Calculated properties

formula; space group; system; method; E_surf [J m⁻²]
GaAl2As3; Imm2; (100) surface, 4.1 Å film; PET-OMAD-S (machine-learned potential); 0.6